Simulation summary

* Tl3Zn2Cl2F5 in I4/mmm: r²SCAN+rVV10 hole effective mass in the ab plane 0.42 m_e
* SnSiO₃ in R3̄: r²SCAN+rVV10 hole effective mass in the ab plane 0.49 m_e, hole effective mass along the c axis 0.38 m_e
* ZrCuLiSe₃ in P2₁/m: r2SCAN meta-GGA b-axis hole mass mh,b 0.33 m_e, hole effective mass at 19° from [101] 3.1 m_e, hole effective mass at 8° from [101̄] 12 m_e
* Nb₂Cs₃S₁₁ in P2₁/c: r²SCAN+rVV10 b-axis hole mass mh,b 3.7 m_e, mh at 2° to [001] 8.0 m_e